amorphous InGaZnO4 generated with a cooling rate of 3 K/ps, O atom (bonded to 1 In, 1 Ga and 2 Zn; 3.57 Å from the defect) at an O vacancy (charge 0; the missing O was bonded to 1 In, 1 Ga and 2 Zn; nearest metals Zn at 1.4 Å, Zn at 1.7 Å, In at 2.3 Å, Ga at 2.7 Å and Ga at 3.1 Å) by DFT (r2SCAN) (remark: not checked against measurements; a learned potential made the glass; includes a lasting rearrangement of the glass; with the core hole its sign may differ) => initial-state O 1s binding-energy shift (relative to its element's mean in the defect-free film) 0.41 eV, initial-state O 1s binding-energy shift (relative to the same atom without the defect) 0.03 eV